DFT results

At the r²SCAN+rVV10 level, CaMgSeS (R3m) shows a theoretical density of 3.39 g/cm3, an energy above the convex hull of competing phases of 53 meV atom⁻¹ and a cohesive energy of the solid of 4.42 eV per atom.

According to r2SCAN, Sc5Hg4B8 (scandium mercury boride) (#164) has a theoretical density of 7.98 g/cm3, a cohesive energy of the solid of 4.88 eV per atom and a DOS at the Fermi level of 0.351 per eV per atom.

According to r2SCAN, HfTaMoC3 (Cmcm) has a theoretical density of 12.19 g/cm3, an energy above the convex hull of competing phases of 21 meV atom⁻¹, a cohesive energy of the solid of 7.78 eV per atom and a DOS at the Fermi level of 0.06 per eV per atom.

At the r2SCAN level, Ga2Nb5N4 (gallium niobium nitride) (#187) shows a theoretical density of 7.94 g/cm3, an energy above the convex hull of competing phases of 77 meV atom⁻¹, a cohesive energy of the solid of 6.17 eV per atom and a DOS at the Fermi level of 0.35 per eV per atom.

At the r2SCAN level, Zn2MnTe3 (zinc manganese telluride) (#36) shows a theoretical density of 5.32 g/cm3, an energy above the convex hull of competing phases of 17 meV atom⁻¹ and a cohesive energy of the solid of 2.72 eV per atom.

According to rev-vdW-DF2, BiGe5Se6 (#11) has a theoretical density of 6.01 g/cm3, an energy above the convex hull of competing phases of 56 meV atom⁻¹ and a DOS at the Fermi level of 0.25 per eV per atom.

At the r²SCAN+rVV10 level, AgBeAlTe3 (silver beryllium aluminum telluride) (#4) shows a theoretical density of 5.31 g/cm3, an energy above the convex hull of competing phases of 24 meV atom⁻¹ and a cohesive energy of the solid of 3.43 eV per atom.

According to r²SCAN+rVV10, Mg2Sn3Se5S3 (#198) has a theoretical density of 4.75 g/cm3, an energy above the convex hull of competing phases of 53 meV atom⁻¹ and a cohesive energy of the solid of 3.61 eV per atom.

In experiments on MoO(PO4) (P4/n), the density is 4.19 g/cm³ (single crystal, X-ray density, X-ray diffraction). According to r²SCAN+U, MoO(PO4) (#9) has a theoretical density of 3.96 g/cm3 and an energy above the convex hull of competing phases of 6 meV atom⁻¹.

At the r2SCAN level, AgAl2F7 (P-1) shows a theoretical density of 3.91 g/cm3, an energy above the convex hull of competing phases of 51 meV atom⁻¹ and a cohesive energy of the solid of 4.91 eV per atom.

At the r²SCAN+rVV10 level, strontium pyrotantalate (Sr2Ta2O7) (#36) shows a theoretical density of 7.08 g/cm3, an energy above the convex hull of competing phases of -3 meV atom⁻¹ and a cohesive energy of the solid of 7.03 eV per atom.

According to rev-vdW-DF2, SiOS (#62) has a theoretical density of 2.33 g/cm3 and an energy above the convex hull of competing phases of 40 meV atom⁻¹.

At the r2SCAN level, SrRu3O6 (C2/m) shows a theoretical density of 5.98 g/cm3, an energy above the convex hull of competing phases of 105 meV atom⁻¹, a cohesive energy of the solid of 5.23 eV per atom and a DOS at the Fermi level of 0.06 per eV per atom.

According to r2SCAN, Be2SnGeP4 (I-4) has a theoretical density of 3.70 g/cm3, an energy above the convex hull of competing phases of 14 meV atom⁻¹ and a cohesive energy of the solid of 3.84 eV per atom.

At the r2SCAN level, Sc4Nb2C5 (scandium niobium carbide) (#164) shows a theoretical density of 4.85 g/cm3, an energy above the convex hull of competing phases of 72 meV atom⁻¹, a cohesive energy of the solid of 6.75 eV per atom and a DOS at the Fermi level of 0.26 per eV per atom.

At the r2SCAN level, AgMg6AlSn8(BO3)16 (#148) shows a theoretical density of 4.65 g/cm3, an energy above the convex hull of competing phases of 26 meV atom⁻¹ and a cohesive energy of the solid of 5.91 eV per atom.

At the vdW-DF-cx level, intermetallic Ba2Cu (#160) shows a theoretical density of 4.43 g/cm3, an energy above the convex hull of competing phases of 145 meV atom⁻¹ and a DOS at the Fermi level of 1.34 per eV per atom.

At the r2SCAN level, Ni7Ti9O24 (R3) shows a theoretical density of 5.00 g/cm3, an energy above the convex hull of competing phases of 69 meV atom⁻¹, a cohesive energy of the solid of 6.11 eV per atom and a DOS at the Fermi level of 0.31 per eV per atom.

At the r2SCAN level, KAl(CN2)2 (#118) shows a theoretical density of 1.69 g/cm3, an energy above the convex hull of competing phases of 9 meV atom⁻¹ and a cohesive energy of the solid of 5.44 eV per atom.

At the r²SCAN+rVV10 level, Zr3Ti3W4Se9S11 (P3) shows a theoretical density of 5.62 g/cm3 and a cohesive energy of the solid of 5.37 eV per atom.

At the r2SCAN level, intermetallic Sc3Zr3Ni2 (#8) shows a theoretical density of 5.41 g/cm3, a cohesive energy of the solid of 5.03 eV per atom and a DOS at the Fermi level of 1.081 per eV per atom.

At the r2SCAN level, Cu12Co2Te13 (copper cobalt telluride) (#1) shows a theoretical density of 6.21 g/cm3, an energy above the convex hull of competing phases of 109 meV atom⁻¹, a cohesive energy of the solid of 3.17 eV per atom and a DOS at the Fermi level of 0.35 per eV per atom.

According to r2SCAN, PrRu2B2 (praseodymium ruthenium boride) (#70) has a theoretical density of 8.11 g/cm3, an energy above the convex hull of competing phases of -72 meV atom⁻¹ and a DOS at the Fermi level of 0.40 per eV per atom.

According to r2SCAN, Gd2RuO6 (gadolinium ruthenium oxide) (#147) has a theoretical density of 7.86 g/cm3, an energy above the convex hull of competing phases of 44 meV atom⁻¹, a cohesive energy of the solid of 6.01 eV per atom and a DOS at the Fermi level of 0.12 per eV per atom.